Calculated properties

* eskolaite (Cr2O3): HSE06, on the structure from r2SCAN+U ion-clamped dielectric constant from the HSE06 hybrid functional 5.26 [measured: electronic permittivity = 6.5 (from n squared)]
* YRhSn in P-62m: r²SCAN volume 20.9 Å^3/atom